First-principles data

crystal  space group  case  method  result
Sc4PtCu2Al  R-3m  (11-20) surface, 9.2 Å film  r2SCAN meta-GGA  mean nearest-neighbour (NN) spacing 2.686 Å; film thickness measured between the outermost atomic centers 7.439 Å; minimum interatomic distance 2.610 Å
ScNi  -  (110) thin film, roughly 9 Å in thickness, outermost Ni sites occupied by Pt  DFT (PBEsol)  mean nearest-neighbour (NN) spacing 2.685 Å; vertical distance between the top and bottom atoms 6.982 Å; separation between a replacement atom and the closest atom in the rest of the thin film 2.651 Å
Si4CGe3  I-42m, tetragonal  (100) slab, 10.5 Å thick film  r2SCAN meta-GGA  mean nearest-neighbour (NN) spacing 2.128 Å; film thickness measured between the outermost atomic centers 8.795 Å; minimum interatomic distance 1.927 Å
TiIrZn2  F-43m, cubic  (110) slab, 10.8 Å thick film  r2SCAN meta-GGA  mean nearest-neighbour (NN) spacing 2.583 Å; film thickness measured between the outermost atomic centers 8.764 Å; minimum interatomic distance 2.488 Å
InBiTe2  R3m, rhombohedral  (11-20) slab, 11.0 Å thick film  HSE06 hybrid DFT  mean nearest-neighbour (NN) spacing 2.993 Å; film thickness measured between the outermost atomic centers 9.233 Å; minimum interatomic distance 2.919 Å
ordered Cs1.5Rb1.5Bi  P3m1, trigonal  (11-20) slab, 12.9 Å thick film  DFT (PBEsol)  mean nearest-neighbour (NN) spacing 3.743 Å; film thickness measured between the outermost atomic centers 10.54 Å; minimum interatomic distance 3.550 Å
LaYS2  R-3m, rhombohedral  (11-20) slab, 7.9 Å thick film  r2SCAN meta-GGA  mean nearest-neighbour (NN) spacing 2.745 Å; film thickness measured between the outermost atomic centers 6.101 Å; minimum interatomic distance 2.630 Å
MgYTl  P-62m  (10-10) surface, 12.9 Å film  r2SCAN meta-GGA  mean nearest-neighbour (NN) spacing 3.006 Å; film thickness measured between the outermost atomic centers 11.77 Å; minimum interatomic distance 2.911 Å